Computed values

Compound, Space group, System, Theory, Remark, Result, measured
CaGa4O7, C2/c, (111) surface, band alignment in G0W0 (on r2SCAN's bands), about 0.3 eV more on a face of like energy; a learned potential puts a cut that couldn't be used 0.21 J/m² lower, quasiparticle ionisation energy (IE) from G_0W_0 8.30 eV; G0W0 electron affinity of the most stable surface 2.93 eV, -
SnSe3, P21/m, (001) surface, band alignment in G0W0 (on r2SCAN's bands), from the mean of two faces 0.5 eV apart; the crystal distorts in a learned potential, "quasiparticle ionisation energy (IE) from G_0W_0 5.12 eV; depth of the G0W0 quasiparticle conduction band edge below the vacuum level 4.76 eV; height of the G0W0 conduction band minimum above the proton reduction level at pH 7 -0.73 eV; hole driving force for water oxidation (G0W0, pH 7) -0.14 eV; limiting driving force for water splitting at pH 7 on the most stable surface (G0W0) -0.73 eV", -
NaGeNbO5, P21/c, (100) surface, band alignment in G0W0 (on r2SCAN's bands), about 1.5 eV less on a face of like energy, quasiparticle ionisation energy (IE) from G_0W_0 10.78 eV; G0W0 electron affinity of the most stable surface 5.20 eV, -
(0001)-oriented AsS6Sb3 surface, R3m, -, band alignment in G0W0 (on r2SCAN's bands), -, quasiparticle ionisation energy (IE) from G_0W_0 6.06 eV; G0W0 electron affinity of the most stable surface 5.43 eV, -
(001)-oriented SiTe4Zn2 surface, I-4, -, band alignment in G0W0 (on r2SCAN's bands), about 0.5 eV more on a face of like energy, quasiparticle ionisation energy (IE) from G_0W_0 5.79 eV; G0W0 electron affinity of the most stable surface 3.86 eV, -
Cs2AgIn3F12, R-3m, "(0001) surface, atoms: as cut", band alignment in G0W0 (on r2SCAN's bands), -, quasiparticle ionisation energy (IE) from G_0W_0 7.39 eV; depth of the G0W0 quasiparticle conduction band edge below the vacuum level 1.59 eV, -
(011)-oriented K2PtTe2 surface, Immm, -, band alignment in G0W0 (on r2SCAN's bands), -, quasiparticle ionisation energy (IE) from G_0W_0 4.42 eV; G0W0 electron affinity of the most stable surface 2.52 eV, -
(3-1-21)-oriented dizinc stannate surface, R-3, -, band alignment in G0W0 (on r2SCAN's bands), a learned potential puts a cut that couldn't be used 0.08 J/m² lower, quasiparticle ionisation energy (IE) from G_0W_0 7.85 eV; G0W0 electron affinity of the most stable surface 4.41 eV, "Zn2SnO4 (Fd-3m): ionisation energy 7.94 eV, electron affinity 4.33 eV"
AgZn3InS5, P1, (021) surface, band alignment in G0W0 (on r2SCAN's bands), a learned potential puts a cut that couldn't be used 0.09 J/m² lower, quasiparticle ionisation energy (IE) from G_0W_0 7.06 eV; G0W0 electron affinity of the most stable surface 4.42 eV, -
(11-20)-oriented BiO6ScTe surface, P-31c, against: Si, band alignment in G0W0 (on r2SCAN's bands), -, "quasiparticle ionisation energy (IE) from G_0W_0 7.79 eV; depth of the G0W0 quasiparticle conduction band edge below the vacuum level 3.70 eV; G0W0 barrier height Φ_e for electrons coming from the silicon conduction band 0.91 eV; E_v(Si) − E_v at the G_0W_0 level 1.86 eV; G0W0 min(CBO, VBO) vs. Si 0.91 eV", -
(110)-oriented magnesium monosulfide surface, F-43m, atoms: as cut, band alignment in G0W0 (on r2SCAN's bands), -, quasiparticle ionisation energy (IE) from G_0W_0 7.07 eV; depth of the G0W0 quasiparticle conduction band edge below the vacuum level 1.47 eV, -
(100)-oriented Cd(C4H4N2)(SCN)2 surface, C2/m, -, band alignment in G0W0 (on r2SCAN's bands), -, quasiparticle ionisation energy (IE) from G_0W_0 7.83 eV; G0W0 electron affinity of the most stable surface 3.17 eV, -